Simulation summary

Task: estimate the HISS result for silicon on the gallium site near the interface of Si3N4 on polar-face Al0.25Ga0.75N (3.9 Å into the Al0.25Ga0.75N from interface 2 (N-face (000-1) Al0.25Ga0.75N against Si3N4), site bonded to 4 N) (remark: one site in one model; shallow levels aren't counted).
Answer: stable charge from the valence band maximum to the conduction band minimum of Al0.25Ga0.75N 1 e

Task: estimate the HSE06-D3(BJ)//r²SCAN+rVV10 with a CCSD(T) cluster correction result for the etch step (*Ge)2(*GeH)Ge(SH) + HF(g) → (*Ge)2(*GeH)GeF + H2S(g) (HF replacing SH) on Ge(100)-(2×1) surface with one SH and one H per dimer (all SH on the same side of the dimer row) (at the Ge (initially S 2.27 Å, Ge 2.45/2.46/2.51 Å) where the 2.27 Å bond breaks, 1.28 nm² cell area) (remark: not checked against measurements).
Answer: initial-state adsorption energy E_ad (negative for binding) -0.36 eV, E(separated products) − E(separated reactants) 0.26 eV, final-state energy relative to the separated reactants (products still adsorbed) -0.02 eV and desorption energy E_des of the volatile product 0.28 eV

Task: estimate the ωB97X-D3(BJ) result for the gas-phase protolysis AlH(CH3)2 + PH3 → AlH(CH3)(PH2) + CH4.
Answer: distance between the newly bonded Al and P atoms in the first product 2.31 Å, MBO(Al–P) for the new bond in the first product 1.07, Hirshfeld charge of Al in the first product 0.48 e, H-C distance (new bond, second product) 1.10 Å and Mayer bond index for the H-C bond formed in the second product 1.00

Task: estimate the ωB97M-V/SMD//B3LYP-D4 result for the first transition state in the aqueous cleavage of the B-O bond of B(OH)2-OSi(OH)3 (a cluster model of borosilicate glass) by HF (no further explicit waters, etchant at 1 mol/L, associative path; at this point: B-F forms and H transfer).
Answer: WBI of the B–O bond to the leaving group 0.78, IAO partial charge of the central B 0.95 e, IAO charge on the leaving O -0.91 e and Wiberg bond order of the B–F bond being formed 0.43

Q: What does optB88-vdW//rev-vdW-DF2 give for the surface reaction SiClI3(a) → SiClI2(a) + I(a) on the Si termination of HfSi(210) (unit cell axes b < c < a) (remark: the same calculation in rev-vdW-DF2 missed its lab check; an adsorbate has partly split; a pose with a barely broken bond is lower; it probably has a faster way to split)?
A: The activation energy from the adsorbed reactant is 0.00 eV.

Q: What does DFT (r2SCAN) give for an O vacancy with added H near the SiO2/Si(001) interface (1.1 Å into the a-SiO2 from interface 1) (remark: one site in one model; not checked against measurements)?
A: The E(products) − E(reactants) for passivation by atom exchange with molecular H2, with ε_F at silicon midgap is 0.60 eV.

Q: What does r²SCAN+rVV10 give for H-terminated 4H-SiC(000-1) (one H per top C) with 3.1 H per nm² replaced by Br (0.98 nm² supercell) (remark: on the hexagonally stacked one of this polytype's two terraces; this method missed its lab check on level shifts)?
A: The E_VBM − E_vac for the upper half of the slab is -5.28 eV and the lowest unoccupied state in the upper half of the slab, referenced to the vacuum level is -2.47 eV.

Task: estimate the HISS result for B_Si near the interface of HfO2/SiO2 on Si0.75Ge0.25(001) strained to Si (0.0 Å beneath interface 1 in Si0.75Ge0.25, upper (001) Si0.75Ge0.25–SiO2 interface) (remark: one site in one model; the same calculation in HSE06 missed its lab check).
Answer: E_t − E_v (0/-1), Si0.75Ge0.25 0.60 eV

Q: What does r²SCAN on HSE06 geometries give for Hf on Al's site next to a vacancy of Al in alpha-Al2O3 [R-3c] (charge -1, spin 1/2, about C1 symmetry)?
A: The spin population summed over all Al atoms is -0.02 electrons, the spin population summed over all Hf atoms is 0.00 electrons and the spin population summed over all O atoms is 1.02 electrons.

Task: estimate the DFT (r2SCAN) result for O on P's site next to Si on In's site in zinc-blende InP [F-43m] (charge 0, Cs symmetry, local vibrational mode: the 2nd highest of 8, an asymmetric P-Si-P stretch).
Answer: harmonic vibrational frequency shift on substituting ³⁰Si for the defect's ²⁸Si -9.2 cm^-1

Q: What does HISS give for an N vacancy with added H near the interface of Si3N4 on the polar faces of GaN (3.9 Å into the GaN from interface 1, the Ga face, (0001), of GaN against Si3N4) (remark: one site in one model; the passivant doesn't stay bonded at the defect; not checked against measurements)?
A: The passivation reaction energy relative to H2 molecules, with the Fermi level at GaN midgap (negative if exothermic) is 0.00 eV.

Q: What does DFT-PBEsol give for the band of the Si-H stretch of SiH bonded to three Si (2 modes per cell) beside the reacting site before the step Ga(CH3)3(g) → Ga(CH3)2* + CH3* (at two bonded surface atoms (bare Si and bare Si)) on otherwise H-passivated (110) surface of Si (1.3 nm² surface cell) (remark: not checked against measurements; rough, from few k-points)?
A: The sum of the two in-plane components of the infrared intensity per cell is 120 km/mol.